| Formula | Symmetry | Functional | GBT spin-spiral energy gain ΔE vs. the lowest collinear state [meV per magnetic atom] |
|---|---|---|---|
| NiVF$_{4}$ | Cmmm, No. 65 | LDA+U, by the generalised Bloch theorem | 0.0 |